Computed values

| compound | space group | system | theory | remark | result |
|---|---|---|---|---|---|
| Pb$_2$SnGe | P-4m2 | - | r²SCAN | - | electronic density of states near the Fermi level (within about 0.2 eV) 0.172 states/eV per atom; average v$_F$ 6.623 10⁵ m/s; G$_{Hill}$ 17.79 GPa; Young's modulus (Voigt–Reuss–Hill average) 46.15 GPa; C11 64.02 GPa; C12 19.99 GPa |
| Ta$_2$Si | I4/mcm | - | r²SCAN | - | electronic density of states near the Fermi level (within about 0.2 eV) 0.503 states/eV per atom |
| NiAs-type AlP | - | - | DFT-LDA | - | electronic density of states near the Fermi level (within about 0.2 eV) 0.168 states/eV per atom; average v$_F$ 5.916 10⁵ m/s |
| Bi-IV | - | +1% biaxial strain in (001), no Poisson relaxation | GGA-PBE | - | electronic density of states near the Fermi level (within about 0.2 eV) 0.536 states/eV per atom; strain energy per atom 1.587 meV/atom; mean in-plane normal stress in the tension-positive convention 0.826 GPa |
| HfZrTiN$_3$ | Imm2 | +1.6% biaxial strain in (001), no Poisson relaxation | DFT-LDA | - | electronic density of states near the Fermi level (within about 0.2 eV) 0.406 states/eV per atom |
| SnCd2Se2Te | P3m1 | at 1.5 GPa | DFT-LDA | - | electronic density of states near the Fermi level (within about 0.2 eV) 0.136 states/eV per atom |
| SnSeTe | P3m1 | - | PBE+D3(BJ) | doubtful | electronic density of states near the Fermi level (within about 0.2 eV) 0.476 states/eV per atom |
| GeSb$_2$Te$_4$ | R-3m | - | DFT-LDA | doubtful | electronic density of states near the Fermi level (within about 0.2 eV) 0.324 states/eV per atom |